Simulation summary

At the AM05 level, Zn(Ni) (11-fold site) in CaNi6As4 (space group #187) (1 in 18) shows a density of electronic states g(E) within roughly 0.4 eV on either side of the Fermi level of 0.598 states/eV per atom.

According to PBEsol, Nb(Zr) in ZrVB4 (space group #191) (1 in 4) has a density of electronic states g(E) within roughly 0.4 eV on either side of the Fermi level of 0.359 states/eV per atom.

According to LDA, MgZr3Ni8 (space group #8) has a density of electronic states g(E) within roughly 0.4 eV on either side of the Fermi level of 0.803 states/eV per atom.

According to r2SCAN, Co substituting for Cu (site 2 of 2) in Zr2PdNiCu2In2 (space group P-4m2) (1 in 8) has a density of electronic states g(E) within roughly 0.4 eV on either side of the Fermi level of 0.407 states/eV per atom, a spin polarization ratio near the Fermi energy of 1.85 %, a total magnetization of the cell of 1.827 μB and a maximum local spin moment of 1.739 μB.

At the BEEF-vdW level, RhAu2Zn3 (space group #123) shows a density of electronic states g(E) within roughly 0.4 eV on either side of the Fermi level of 0.296 states/eV per atom.

According to r2SCAN, Ti(Nb) (q = 0) in Ti3TaNb2Ru6 (space group #164) (36-atom cell) has a density of electronic states g(E) within roughly 0.4 eV on either side of the Fermi level of 0.975 states/eV per atom.

According to r2SCAN, Va(Ir) (q = 0) (next to 10 Ir and 2 Nb) in NbIr8 (space group #139) (27-atom cell) has a density of electronic states g(E) within roughly 0.4 eV on either side of the Fermi level of 0.924 states/eV per atom.

According to r2SCAN+SOC, Bi substituting for Ti in TiMoSi3C5 (space group P3m1) (1 in 4) has a density of electronic states g(E) within roughly 0.4 eV on either side of the Fermi level of 0.269 states/eV per atom.

At the PBEsol level, Bi(Sn) (site 3 of 3) in Ca2AgZn3Sn4 (space group #21) (1 in 12) shows a density of electronic states g(E) within roughly 0.4 eV on either side of the Fermi level of 0.239 states/eV per atom.

At the r2SCAN+rVV10 level, Pb(Zr) (site 1 of 2) in Hf3Zr4TaN8 (space group #166) (1 in 8) shows a density of electronic states g(E) within roughly 0.4 eV on either side of the Fermi level of 0.330 states/eV per atom.

According to HISS, a neutral F interstitial in AgHgF6 (space group P-1) (32-atom cell) has a density of electronic states g(E) within roughly 0.4 eV on either side of the Fermi level of 0.121 states/eV per atom.

According to r2SCAN, Pt substituting for Ag in Y2AgSn (space group P4/mmm) (25% Pt) has a density of electronic states g(E) within roughly 0.4 eV on either side of the Fermi level of 0.627 states/eV per atom.

At the r2SCAN level, Cd substituting for Cu in MgCu2SnTe4 (space group P-42m) (6.25% Cd) shows a density of electronic states g(E) within roughly 0.4 eV on either side of the Fermi level of 0.129 states/eV per atom.

At the LDA level, Ti(Mg) in AlB2-type magnesium diboride (1 in 8) shows a density of electronic states g(E) within roughly 0.4 eV on either side of the Fermi level of 0.253 states/eV per atom.

According to PBEsol, Li(Ca) (6-fold site) in Ca5Ir3O12 (space group #189) (1 in 10) has a density of electronic states g(E) within roughly 0.4 eV on either side of the Fermi level of 0.576 states/eV per atom.

According to r2SCAN, a neutral Ga vacancy (site 3 of 4) in La2NiGa10 (space group I4/mmm) (26-atom cell) has a density of electronic states g(E) within roughly 0.4 eV on either side of the Fermi level of 0.290 states/eV per atom.

According to vdW-DF-cx, Ge substituting for Si in FeAl6Si2 (space group P-62m) (1 in 6) has a density of electronic states g(E) within roughly 0.4 eV on either side of the Fermi level of 0.369 states/eV per atom.

According to rev-vdW-DF2, As substituting for Se (site 1 of 5) in Nb2W2S3Se5 (space group Pm) (1 in 10) has a density of electronic states g(E) within roughly 0.4 eV on either side of the Fermi level of 0.482 states/eV per atom.

According to r2SCAN, Pt(Ti) (14-fold site) in ω-titanium (1 in 36) has a density of electronic states g(E) within roughly 0.4 eV on either side of the Fermi level of 1.044 states/eV per atom.

At the HSE06 level, Sb(Fe) in tetragonal diiron boride (space group #140) (1 in 16) (remark: doubtful: the cell isn't fully relaxed) shows a density of electronic states g(E) within roughly 0.4 eV on either side of the Fermi level of 0.278 states/eV per atom, a spin polarization ratio near the Fermi energy of -36.61 %, a total magnetization of the cell of 40.48 μB and a maximum local spin moment of 3.065 μB.

According to LDA, Si substituting for Ge in Sc4Ge3 (space group I-43d) (1 in 12) (remark: doubtful: the average over energy may be far from the value at the Fermi level itself, and can even change the other way) has a density of electronic states g(E) within roughly 0.4 eV on either side of the Fermi level of 0.502 states/eV per atom.

At the vdW-DF3-opt2 level, Y3NiIn5 (space group #157) shows a density of electronic states g(E) within roughly 0.4 eV on either side of the Fermi level of 0.422 states/eV per atom.

According to r2SCAN+D3(BJ)-ATM, O(i) (q = 0) in YPd7Si2 (space group #139) (30-atom cell) has a density of electronic states g(E) within roughly 0.4 eV on either side of the Fermi level of 0.272 states/eV per atom.

According to r2SCAN, Sr2FeAlO6 (space group #123) (remark: doubtful) has a density of electronic states g(E) within roughly 0.4 eV on either side of the Fermi level of 0.277 states/eV per atom and a spin polarization ratio near the Fermi energy of -35.22 %.